1. bare W(110) surface, inhibitor layer of octylphosphonic acid (bound by OctPO3H2 → PC8H18O3* + ½ H2), slab cell with a surface area of 1.48 nm²: optB88-vdW//r2SCAN+rVV10 (remark: r2SCAN+rVV10 missed its lab check on layers' densities and losses; its electronic state is in doubt) saturation packing density, limited by available sites or by a loss of over 2.0 eV in energy gain relative to the first molecule 5.4 molecules per nm²
2. amorphous Al2O3 with 7.2 OH per nm², inhibitor layer of FC6H4NH2 (bound by FC6H4NH2 + OH* → C6H5NF* + H2O), 1.11 nm² cell: optB88-vdW//r2SCAN+rVV10 (remark: r2SCAN+rVV10 missed its lab check on layers' densities and losses; one patch of a glass that a learned potential made; the full layer is unfavourable at 200 °C and 100 Pa; the slab has a lower form) saturation packing density, limited by available sites or by a loss of over 0.5 eV in energy gain relative to the first molecule 3.6 molecules per nm²
3. amorphous SiO2 surface with an OH density of 4.1 nm⁻², inhibitor layer of acetylacetone (enol) (bound by Hacac → C5H7O2* + H*, opening a bond of the surface), slab cell with a surface area of 1.45 nm²: r2SCAN+rVV10 (remark: this method missed its lab check on layers' densities and losses; one more molecule would fit; one patch of a glass that a learned potential made; the slab has a lower form; this layer may not form) saturation packing density, limited by available sites or by a loss of over 0.7 eV in energy gain relative to the first molecule 0.7 molecules per nm²
4. bare Ru(0001), inhibitor layer of C6H6 (bound by C6H6 → C6H6*), 1.57 nm² cell: RPBE//r2SCAN+rVV10 (remark: r2SCAN+rVV10 missed its lab check on layers' densities and losses) saturation packing density, limited by available sites or by a loss of over 1.2 eV in energy gain relative to the first molecule 2.5 molecules per nm²